Within LDA, the P21/c monoclinic phase of Hf0.5Zr0.5O2 with Al dopants on 3.12% of cation sites and P co-dopants on 3.12% (relaxed lattice parameters and positions (zero stress), one Hf15Zr15AlPO64 SQS, no configurational averaging) is found to have a mean static permittivity (at fixed strain) of 18.1, a lowest principal static permittivity (at fixed strain) of 15.3, a middle principal static permittivity (at fixed strain) of 18.6 and a highest principal static permittivity (at fixed strain) of 20.4.
Within r2SCAN, the Cl-O pair (Cl off-centre on a vacant Ir site and O off-centre on a vacant Ir site) in Ir (Fm-3m) (108-site supercell, 2.69 Å apart, on lattice sites 2.72 Å apart, sharing no host neighbours, Cl beside 4 Ir, O beside 3 Ir) (remark: this method missed its lab check on indium's pairs in Cu and Ag; may include binding to the vacancies beside the guests; the interaction reaches far, so further shells and periodic images may matter) is found to have a binding energy (positive if they attract) of 1.935 eV.
Within HSE06+D3(BJ)//r2SCAN+rVV10, a 4-atom Ni cluster on β-Si3N4(10-10) with 4.5 NH2 and 4.5 NH per nm² (minimum-energy configuration found, non-reacted with the surface) (remark: the same calculation in r2SCAN+rVV10 missed its lab check; an atom lies within the surface; rests on an intact structure that is metastable against reacting with the surface) is found to have an energy to split into adsorbed clusters of 2 and 2 atoms of 0.57 eV.
a single Zr adatom on monolayer MoSe2 was studied in PBEsol (remark: the same calculation in r2SCAN+rVV10 missed its lab check on metal adatoms; a closer site of lower spin may have been missed; the adatom is metastable, as it's lower once it enters or rearranges the surface), where its adsorption energy from the free atom (negative if bound) equals -2.893 eV.
Within RPBE//r2SCAN+rVV10, the reaction OH(surface) + 1/2 Br2(g) → Br(surface) + 1/2 O2(g) + 1/2 H2(g) on MgO(111) (hydroxylated, initial bridging OH: 13.1 nm⁻², OH replaced by Br: 9.8 nm⁻²) (0.92 nm² surface cell) (remark: not checked against measurements; a rebuilt layer, which a real surface needn't reach) is found to have a mean reaction energy (from zero up to this coverage) of 2.07 eV.
cubic zinc-blende Al0.75Sc0.25N with 8.33% of the cations substituted by Ca and 8.33% by Zr (relaxed lattice parameters and positions (zero stress), one Al28Sc12Zr4Ca4N48 SQS, no configurational averaging) was studied in LDA (remark: not checked against measurements), where its energy relative to the wurtzite phase equals 123.3 meV per formula unit.
Hf0.5Zr0.5O2 (polar orthorhombic, Pca2_1) co-doped with La on 6.25% and Y on 6.25% of cation sites, with charge-compensating vacancies on 3.12% of the O sublattice (relaxed lattice parameters and positions (zero stress), one Hf14Zr14La2Y2O62 SQS, no configurational averaging) was studied in r2SCAN+rVV10, where its density equals 7.836 g/cm³ and its effective polar phonon frequency equals 286 cm-1.
The Ta-Cl pair (Ta_Zr–Cl_O) in m-zirconium(IV) oxide (charge +1, spin 1/2, on the O site with 3 Zr at a mean 2.09 Å, about C1 symmetry, nucleus: O with 1 Ta at 2.09 Å and 3 Zr at 2.17 to 2.26 Å, 2.09 Å from the atom with the most spin) was studied in HSE06, where its isotropic ¹⁷O hyperfine coupling a equals -1.81 MHz, its axial ¹⁷O hyperfine coupling b (A∥ = a + 2b) equals -3.61 MHz, its quadrupole coupling eQVzz/h of ¹⁷O equals 1.05 MHz, its field-gradient asymmetry η equals 0.60, its net spin on the atom (in its Voronoi cell) equals 0.031 electrons and its net p spin on the atom (in its PAW sphere) equals 0.007 electrons.
The band of the O-H stretch of OH bonded to three La (2 modes per cell) at the reacting site before the step O-H* + SiMe3(NMe2) → O-SiMe3* + HNMe2 on hydroxyl-terminated hexagonal La2O3(0001) with a surface OH density of 10.0 nm⁻² (cell area 1.2 nm²) was studied in PBEsol (remark: not checked against measurements; one of several forms of this termination; rough, from few k-points), where its infrared intensity (per cell, summed over both in-plane directions) equals 0.8 km/mol.
A Ti atom (bonded to 4 N, and to Cu of the surface) of intact adsorbed Ti(NMe2)4 on adsorbate-free Cu (111) facet (at a coverage of 0.67/nm²) was studied in PBEsol ΔSCF on r2SCAN+rVV10 geometries (remark: its lab check passed, but had no case like this; its calibration, in a metal, may not carry over; less sure for a transition metal in a compound), where its core-level Ti 2p3/2 binding energy (from the Fermi level, calibrated to one measured line) equals 455.34 eV.
The band of the O-H stretch of hydrogen-bonded OH bonded to Hf and Si (one mode per cell) at the reacting site after the step O-Hf(C5H5)(OH)2* + H2O → O-Hf(OH)3* + CpH (earlier: HfCp(NMe2)3 binds at O-H and loses NMe2 as HNMe2, then H2O replaces the grafted group's NMe2 with OH, releasing HNMe2 (twice)) on OH-terminated α-cristobalite SiO2(101) with 4.9 single Si-OH groups per nm² (cell area 1.6 nm²) was studied in r2SCAN+rVV10 (remark: such values missed their lab check in r2SCAN+rVV10; the product may have lower forms), where its harmonic wavenumber equals 3444 cm-1 and its harmonic wavenumber with D in place of H equals 2508 cm-1.
Within DD-PBE0 on HSE06 geometries, the N-Al pair (N_O–Al_Y) in cubic yttrium sesquioxide (charge +2, spin 1/2, on the Y site with 6 O at a mean 2.28 Å, about C1 symmetry, nucleus: Y with 6 O at 2.19 to 2.44 Å, 3.35 Å from the atom with the most spin) (remark: the isotropic part lacks core polarization) is found to have an isotropic ⁸⁹Y hyperfine coupling a of -5.80 MHz and an axial ⁸⁹Y hyperfine coupling b (A∥ = a + 2b) of -0.82 MHz.
Within rev-vdW-DF2, a bilayer of PtSSe (Se-Pt-S from the bottom) on H-MoTe2 midway between AbA BcA and AbA CaB stacking (stacking order: bottom → top, anions: uppercase, in-plane lattices: strained to match) (remark: not checked against measurements; sensitive to the choice of valence shells) is found to have an energy relative to AbA BcA stacking of 23.68 meV per unit cell and an interlayer spacing between the facing atomic planes of 3.352 Å.
the reaction Si3H8* → SiH3SiHSiH3* + H* on Si-terminated tetragonal WSi2(112) precovered with 18.5 W per nm² (1.24 nm² cell) was studied in optB88-vdW//rev-vdW-DF2 (remark: the same calculation in rev-vdW-DF2 missed its lab check on clean surfaces' barriers; the layer is metastable; only an estimate, as no saddle converged; a reactant or product has no intact minimum; the top lies below the separated reactants or products), where its energy of the transition state relative to the gas-phase reactant equals -6.50 eV and its energy of the transition state less that on the clean surface, both relative to the gas equals -6.25 eV.
Si at the Mg position (Si_Mg) in MgZnO2 (Pmc21) (ordered alloy) was studied in r2SCAN with HSE06 band edges (remark: a further charge may be stable), where its highest stable charge equals 2 e and its lowest stable charge equals 1 e.
Within r2SCAN+rVV10, one Kr atom in Zr2Al2O7 (amorphous) (saddle point at a single cell's diffusion bottleneck, whose center is 1.89 Å from the closest atom of the guest-free glass, closest contact d(Kr–O) = 2.47 Å) (remark: a learned potential made the glass; bonds of the glass change; a lower path may be missing) is found to have a harmonic wavenumber of the guest with the glass held still (highest mode) of 200 cm-1 and a harmonic wavenumber of the guest with the glass held still (2nd highest mode) of 180 cm-1.